Computed values

ZnPb2S2Se (space group C2)
functional: PET-OMAD-S (machine-learned potential)
remark: without LO-TO splitting
maximum zone-center phonon frequency (no LO-TO splitting): 262 cm^-1

NbVB$_6$ (space group Cm, No. 8)
functional: PBEsol
remark: without LO-TO splitting
maximum zone-center phonon frequency (no LO-TO splitting): 851 cm^-1

SbAl$_4$N$_2$As$_3$ (space group I$\bar{4}$m2, No. 119)
functional: PET-MAD-S 1.6 (machine-learned potential)
remark: without LO-TO splitting
maximum zone-center phonon frequency (no LO-TO splitting): 656 cm^-1

Cs$_3$NbO$_4$ (space group Imm2, No. 44)
functional: PET-MAD-S 1.6+D3(BJ) (machine-learned potential)
remark: without LO-TO splitting
maximum zone-center phonon frequency (no LO-TO splitting): 801 cm^-1

TiZnPt$_{10}$P$_2$ (space group I4/mmm, No. 139)
functional: PET-MAD-S 1.6 (machine-learned potential)
remark: without LO-TO splitting
maximum zone-center phonon frequency (no LO-TO splitting): 335 cm^-1

CeIrCoSi$_2$ (space group I$\bar{4}$m2, No. 119)
functional: MACE-MPA-0 (machine-learned potential)
remark: without LO-TO splitting
maximum zone-center phonon frequency (no LO-TO splitting): 382 cm^-1

Zr6CBi (space group R-3)
functional: PBEsol
remark: without LO-TO splitting
maximum zone-center phonon frequency (no LO-TO splitting): 608 cm^-1

YTa$_7$O$_{19}$ (space group P$\bar{6}$c2, No. 188), +1.5% biaxial strain in the (0001) plane, other dimensions held
functional: PBEsol
remark: without LO-TO splitting
maximum zone-center phonon frequency (no LO-TO splitting): 959 cm^-1

Ni$_3$AgCu$_4$ (space group P2/m, No. 10)
functional: PET-OMat-S (machine-learned potential)
remark: without LO-TO splitting
maximum zone-center phonon frequency (no LO-TO splitting): 277 cm^-1

Cd$_5$HgSe$_3$Te$_3$ (space group P3m1, No. 156)
functional: SevenNet-l3i5 (machine-learned potential)
remark: without LO-TO splitting
maximum zone-center phonon frequency (no LO-TO splitting): 175 cm^-1

Fe$_2$AuNi$_4$ (space group Imm2, No. 44)
functional: EAM (force field)
remark: without LO-TO splitting
maximum zone-center phonon frequency (no LO-TO splitting): 282 cm^-1

SrAg4Zn (space group P-6m2)
functional: HSE06
remark: without LO-TO splitting
maximum zone-center phonon frequency (no LO-TO splitting): 179 cm^-1